Calculated properties

| crystal | symmetry | system | theory | remark | result |
|---|---|---|---|---|---|
| an O vacancy near the interface of amorphous ZrO2 on amorphous Al2O3 | - | 0.6 Å into the amorphous ZrO2 from interface 1, total charge 0, reaction: the O vacancy + H2 → 2 H on its cations | RPBE | one path at one site in one model; the H2 is bound to the site; an end point may not be fully relaxed; not checked against measurements | final-state energy relative to the isolated neutral site and gas-phase H2 -0.11 eV |
| 6-cation-layer unsupported (101) slab of anatase TiO2 (space group I41/amd) | - | p(2×1), clean surfaces, 2 La on Ti sites plus 1 O vacancy per 39 Å², dopants one cation layer below the surface | r2SCAN+rVV10 | not checked against measurements | mean Δ bond vector, doped vs undoped, in cation layer 1 from the dopant-side face 0.15 Å; mean Δ bond vector, doped vs undoped, in cation layer 2 from the dopant-side face 1.15 Å; mean Δ bond vector, doped vs undoped, in cation layer 3 from the dopant-side face 0.27 Å; mean Δ bond vector, doped vs undoped, in cation layer 4 from the dopant-side face 0.07 Å; mean Δ bond vector, doped vs undoped, in cation layer 5 from the dopant-side face 0.03 Å; mean Δ bond vector, doped vs undoped, in cation layer 6 from the dopant-side face 0.01 Å |
| amorphous In-Ga-Zn oxide (In:Ga:Zn = 2:3:1) | - | O atom (bonded to 1 Ga and 3 Zn at 1.88 to 2.07 Å), defect-free, quenched sample 5 | r²SCAN | such values missed their lab check; a learned potential made the glass | ¹⁷O quadrupolar coupling constant C_Q -2.01 MHz; quadrupolar asymmetry parameter ηQ 0.53 |
| clean ZrN(100) | - | removal of one surface atom as Zr(g), in-plane supercell area: 0.84 nm2 | r2SCAN+rVV10 | not checked against measurements; an upper bound | removal energy at the easiest site found, with any ligands taken from the surface 8.88 eV |
| 3C-SiC(001) (2×1), H-covered apart from the site | - | reaction H(g) + CH3* → CH2* + H2(g) (abstraction by a radical) at a surface Si atom, with an H-terminated Si neighbour, 1.52 nm² supercell | rev-vdW-DF2//r2SCAN+rVV10 | not checked against measurements; the surface has already gained unpaired spins | adsorption energy of the reactant before it reacts (negative values mean binding) -0.74 eV |
| β-Si3N4(0001) with 6.0 NH2 and 6.0 NH per nm² | - | reaction N-Zr(C5H5)(NH2)2* + NH3 → N-Zr(NH2)3* + CpH (co-reactant's ligand exchange; following N-H* + ZrCp(NMe2)3 → N-Zr(C5H5)(NMe2)2* + HNMe2 and then N-Zr(C5H5)(NMe2)2* + NH3 → N-Zr(C5H5)(NH2)(NMe2)* + HNMe2 and then N-Zr(C5H5)(NH2)(NMe2)* + NH3 → N-Zr(C5H5)(NH2)2* + HNMe2; the grafted Zr is bonded to one NH of the surface), 1.50 nm² cell | transition-state theory on HSE06-D3(BJ)//r2SCAN+rVV10 with a ωB97M-V cluster correction | r2SCAN+rVV10 missed its lab check on barriers; a higher saddle may lie on the way | log10 of the rate constant (s⁻¹) for reaction from the adsorbed state at 300 °C -4.0; log10 of the rate constant (s⁻¹) for reaction from the adsorbed state at 400 °C -1.3 |
| HfN | Fm-3m | interstitial P, most stable site, P takes a site of N and pushes that atom out, P next to 1 N, host N displaced off the lattice sites | r²SCAN | - | shortest phosphorus-nitrogen distance 1.70 Å; off-centre distance of phosphorus from the closest ideal nitrogen site (vacated) 0.03 Å |
| amorphous HfO2 with 6.7 F atoms/nm² | - | surface Hf atom (bonded to 5 O and F, and to F of the adsorbate; 3.2 Å below the adsorbate-free surface's top heavy atom) beside reacted ClF3 (split into ClF2 (on Hf) and F (on Hf)), adsorbed at an areal density of 0.84/nm² | r2SCAN+rVV10 | one small patch, and a learned potential made the glass; the surface is metastable, as it has a lower form; other products may be lower | smallest bonded Hf–O distance 2.05 Å; length of the longest hafnium–oxygen bond 2.56 Å; internuclear distance of the hafnium-fluorine bond 2.15 Å; interatomic distance of the Hf-F bond (substrate to adsorbate) 2.03 Å |